DFT results

Task: estimate the r2SCAN with semicore states result for a Ga atom (bonded to 4 O at 1.83 to 1.89 Å) in a-InGaZnO4 (low density, 4.75 g/cc) (defect-free, quenched sample 2) (remark: such values missed their lab check; a learned potential made the glass; the sign means little, as η is near 1).
Answer: ⁷¹Ga quadrupole coupling C_Q (eQV_zz/h) 17.2 MHz